Calculated properties

Within r2SCAN with semicore states, an O atom (bonded to 3 In and 1 Ga at 1.95 to 2.44 Å) in non-crystalline In–Ga–Zn oxide with [In]:[Ga]:[Zn] = 2:1:1 (defect-free, melt-quenched sample 4) (remark: such values missed their lab check; a learned potential made the glass) is found to have a C_Q(¹⁷O) of 3.10 MHz.